| crystal | symmetry | theory | Hf 5d partial density of states at the Fermi level per eV per Hf atom | Ti 3d partial density of states at the Fermi level per eV per Ti atom | Rh 4d partial density of states at the Fermi level per eV per Rh atom |
|---|---|---|---|---|---|
| ordered Hf0.5Ti0.5Rh | Fm-3m | r²SCAN | 0.68 | 1.72 | 0.81 |